{"compound": "WMoAl2", "space_group": "P4mm", "system": "(110) surface, 4.6 Å film", "method": "PBEsol+DMFT", "largest local d moment surviving at long times in the paramagnet [μB]": 0.023, "largest unscreened (instantaneous) d-shell local moment [μB]": 1.740, "quasiparticle mass enhancement": 1.047}
{"compound": "Mn2Co3CuNi2", "space_group": "Fmmm", "method": "PBEsol+DMFT", "largest local d moment surviving at long times in the paramagnet [μB]": 2.931, "largest unscreened (instantaneous) d-shell local moment [μB]": 3.256}
{"compound": "Ni5O8", "space_group": "C2/m", "system": "neutral Ni vacancy (site 1 of 3), 26-atom cell", "method": "PBEsol+DMFT", "remark": "not the ground state", "largest local d moment surviving at long times in the paramagnet [μB]": 1.314, "largest unscreened (instantaneous) d-shell local moment [μB]": 1.639}
{"compound": "LaFeSi", "space_group": "P4/nmm", "method": "PBEsol+DMFT", "largest local d moment surviving at long times in the paramagnet [μB]": 0.291, "largest unscreened (instantaneous) d-shell local moment [μB]": 1.721, "quasiparticle mass enhancement": 1.259}
{"compound": "Fe8Co4Si3Ge", "space_group": "P-43m", "method": "PBEsol+DMFT", "largest local d moment surviving at long times in the paramagnet [μB]": 2.428, "largest unscreened (instantaneous) d-shell local moment [μB]": 2.665}
{"compound": "W2MoSe2Te4", "space_group": "P3m1", "method": "PBEsol+DMFT", "largest local d moment surviving at long times in the paramagnet [μB]": 0.000, "largest unscreened (instantaneous) d-shell local moment [μB]": 1.773}
{"compound": "Ca2TiNi3As4", "space_group": "C222", "method": "PBEsol+DMFT", "largest local d moment surviving at long times in the paramagnet [μB]": 0.278, "largest unscreened (instantaneous) d-shell local moment [μB]": 1.660}
{"compound": "Ti5C3Si2", "space_group": "C2/m", "method": "PBEsol+DMFT", "largest local d moment surviving at long times in the paramagnet [μB]": 0.077, "largest unscreened (instantaneous) d-shell local moment [μB]": 1.560, "quasiparticle mass enhancement": 1.093}
{"compound": "SrCu2O3", "space_group": "Cmmm", "method": "PBEsol+DMFT", "largest local d moment surviving at long times in the paramagnet [μB]": 0.793, "largest unscreened (instantaneous) d-shell local moment [μB]": 0.920}
{"compound": "LaPtPdIn", "space_group": "P6_3mc", "method": "PBEsol+DMFT", "largest local d moment surviving at long times in the paramagnet [μB]": 0.006, "largest unscreened (instantaneous) d-shell local moment [μB]": 0.702, "quasiparticle mass enhancement": 1.004}
{"compound": "HfIrCoAl", "space_group": "F-43m", "system": "neutral cobalt-on-hafnium antisite defect (CoHf), 32-atom simulation cell", "method": "PBEsol+DMFT", "largest local d moment surviving at long times in the paramagnet [μB]": 1.507, "largest unscreened (instantaneous) d-shell local moment [μB]": 1.848}
{"compound": "CrGaF4", "space_group": "C2/c", "method": "PBEsol+DMFT", "largest local d moment surviving at long times in the paramagnet [μB]": 2.945, "largest unscreened (instantaneous) d-shell local moment [μB]": 3.026}
{"compound": "K6MnTe4", "space_group": "P6_3mc", "system": "gallium incorporated on the manganese sublattice (GaMn), substituted fraction x = 1/4", "method": "PBEsol+DMFT", "largest local d moment surviving at long times in the paramagnet [μB]": 4.818, "largest unscreened (instantaneous) d-shell local moment [μB]": 4.837}
{"compound": "PtPd2Ni4", "space_group": "R3m", "method": "PBEsol+DMFT", "largest local d moment surviving at long times in the paramagnet [μB]": 0.667, "largest unscreened (instantaneous) d-shell local moment [μB]": 1.065}
{"compound": "FeAl2", "space_group": "Fd-3m", "system": "Si substituting for Al (14-fold site), 1 in 16", "method": "PBEsol+DMFT", "largest local d moment surviving at long times in the paramagnet [μB]": 0.361, "largest unscreened (instantaneous) d-shell local moment [μB]": 1.698}
{"compound": "Nb2WTiO8", "space_group": "Cmmm", "system": "(100) surface, 6.8 Å film", "method": "PBEsol+DMFT", "largest local d moment surviving at long times in the paramagnet [μB]": 0.129, "largest unscreened (instantaneous) d-shell local moment [μB]": 1.452, "quasiparticle mass enhancement": 1.080}
{"compound": "ZrCo4Pd", "space_group": "F-43m", "method": "PBEsol+DMFT", "largest local d moment surviving at long times in the paramagnet [μB]": 0.714, "largest unscreened (instantaneous) d-shell local moment [μB]": 1.575}
{"compound": "manganese tetrachloride", "space_group": "C2/c", "method": "PBEsol+DMFT", "largest local d moment surviving at long times in the paramagnet [μB]": 3.143, "largest unscreened (instantaneous) d-shell local moment [μB]": 3.360}
{"compound": "ScCr2AlS6", "space_group": "R3", "system": "neutral Al-on-Cr antisite (site 2 of 2), 30-atom cell", "method": "PBEsol+DMFT", "largest local d moment surviving at long times in the paramagnet [μB]": 3.108, "largest unscreened (instantaneous) d-shell local moment [μB]": 3.319}
{"compound": "RhCo3Ag2", "space_group": "P1", "method": "PBEsol+DMFT", "largest local d moment surviving at long times in the paramagnet [μB]": 1.277, "largest unscreened (instantaneous) d-shell local moment [μB]": 1.770, "quasiparticle mass enhancement": 3.173}
{"compound": "Ti2NbRh3", "space_group": "P4/mmm", "system": "(110) surface, 4.1 Å film", "method": "PBEsol+DMFT", "largest local d moment surviving at long times in the paramagnet [μB]": 0.292, "largest unscreened (instantaneous) d-shell local moment [μB]": 1.788, "quasiparticle mass enhancement": 1.179}
{"compound": "NiAs-type IrSn", "system": "cobalt incorporated on the tin sublattice (CoSn), doped with 5.56% cobalt", "method": "PBEsol+DMFT", "largest local d moment surviving at long times in the paramagnet [μB]": 1.822, "largest unscreened (instantaneous) d-shell local moment [μB]": 2.018}
{"compound": "MnSe2O5", "space_group": "C2/c", "system": "neutral native selenium interstitial (Se_i), 32-atom simulation cell", "method": "PBEsol+DMFT", "largest local d moment surviving at long times in the paramagnet [μB]": 4.868, "largest unscreened (instantaneous) d-shell local moment [μB]": 4.881}
{"compound": "YVOSe2", "space_group": "C2/m", "system": "calcium incorporated on the yttrium sublattice (Ca_Y), substituted fraction x = 1/6", "method": "PBEsol+DMFT", "largest local d moment surviving at long times in the paramagnet [μB]": 2.073, "largest unscreened (instantaneous) d-shell local moment [μB]": 2.453}